DFT results

We ran HSE06 on r2SCAN geometries on an O vacancy (charge +1; the missing O was bonded to 1 In, 1 Ga and 2 Zn; nearest metals Ga at 2.0 Å, In at 2.1 Å, Zn at 2.7 Å, Zn at 2.8 Å and In at 3.3 Å) in low-density a-InGaZnO4 model with ρ = 4.75 g·cm⁻³ (remark: not checked against measurements; a learned potential made the glass; this form is never the stable one in HSE06) and found that its standard deviation of the complete electron paramagnetic resonance line shape from hyperfine coupling to indium, gallium and hydrogen nuclei is 410.5 mT, its RMS field spread σ_B of the whole In, Ga and H EPR hyperfine pattern about its center of gravity (largest single-nucleus contribution excluded) is 80.7 mT and its fractional spin participation ratio in a supercell of approximately 170 atoms is 0.047. When an O vacancy holding one H (charge 0; as H on metal; the missing O was bonded to 1 In, 1 Ga and 1 Zn; nearest metals Ga at 2.1 Å, Zn at 2.2 Å, In at 2.5 Å, Zn at 3.0 Å and Zn at 3.5 Å) in amorphous In-Ga-Zn oxide (In:Ga:Zn = 4:2:3) is calculated with LAK on r2SCAN geometries (remark: not checked against measurements; a learned potential made the glass; it may ionize in a larger cell; this form is never the stable one in HSE06), the standard deviation of the complete electron paramagnetic resonance line shape from hyperfine coupling to indium, gallium and hydrogen nuclei is 120.1 mT, the RMS field spread σ_B of the whole In, Ga and H EPR hyperfine pattern about its center of gravity (largest single-nucleus contribution excluded) is 14.3 mT and the fractional spin participation ratio in a supercell of approximately 170 atoms is 0.028. When an O vacancy holding one H (charge 0; as H on metal; the missing O was bonded to 1 In, 2 Ga and 1 Zn; nearest metals Zn at 1.7 Å, Ga at 1.9 Å, Ga at 2.3 Å, In at 2.7 Å and Ga at 3.2 Å) in amorphous oxide with a metal composition of In:Ga:Zn = 1:3:6 is calculated with DFT (r2SCAN) (remark: not checked against measurements; a learned potential made the glass; it may ionize in a larger cell; this form is never the stable one in HSE06), the standard deviation of the complete electron paramagnetic resonance line shape from hyperfine coupling to indium, gallium and hydrogen nuclei is 93.4 mT, the RMS field spread σ_B of the whole In, Ga and H EPR hyperfine pattern about its center of gravity (largest single-nucleus contribution excluded) is 41.7 mT and the fractional spin participation ratio in a supercell of approximately 150 atoms is 0.054. When an O vacancy holding one H (charge 0; as H on metal; the missing O was bonded to 3 In and 1 Ga; nearest metals Ga at 1.8 Å, In at 2.3 Å, In at 2.5 Å, In at 2.8 Å and In at 3.5 Å) in amorphous oxide with a metal composition of In:Ga:Zn = 10:1:1 is calculated with HSE06 on r2SCAN geometries (remark: not checked against measurements; a learned potential made the glass; it may ionize in a larger cell; this form is never the stable one in HSE06), the standard deviation of the complete electron paramagnetic resonance line shape from hyperfine coupling to indium, gallium and hydrogen nuclei is 716.5 mT, the RMS field spread σ_B of the whole In, Ga and H EPR hyperfine pattern about its center of gravity (largest single-nucleus contribution excluded) is 19.7 mT and the fractional spin participation ratio in a supercell of approximately 180 atoms is 0.020. When an O vacancy holding one H (charge 0; as H on metal; the missing O was bonded to 2 In and 2 Ga; nearest metals Ga at 1.8 Å, In at 2.0 Å, In at 2.3 Å, Ga at 2.5 Å and Ga at 3.7 Å) in amorphous ternary oxide containing indium and gallium in a mole ratio of 1 to 2 is calculated with DFT (r2SCAN) (remark: not checked against measurements; a learned potential made the glass; it may ionize in a larger cell; this form is never the stable one in HSE06), the standard deviation of the complete electron paramagnetic resonance line shape from hyperfine coupling to indium, gallium and hydrogen nuclei is 153.3 mT, the RMS field spread σ_B of the whole In, Ga and H EPR hyperfine pattern about its center of gravity (largest single-nucleus contribution excluded) is 32.4 mT and the fractional spin participation ratio in a supercell of approximately 180 atoms is 0.022.